Computed values

Calculations on the Zr4ZnN3 (0001) surface (space group P63/mmc, no. 194) with DFT-r2SCAN yield a surface energy σ of 1.69 J/m².
With DFT-r2SCAN, we obtain for the PtNi2Ta (112) surface (space group I4/mmm, no. 139) (no spin) a surface energy σ of 2.25 J/m².
With DFT-r2SCAN, we obtain for the RuTm3 (031) surface (space group Pnma, no. 62) a surface energy σ of 1.18 J/m².
Calculations on the SnPb7Te8 (-212) surface (space group P-1, no. 2) with r2SCAN+rVV10 yield a surface energy σ of 0.32 J/m².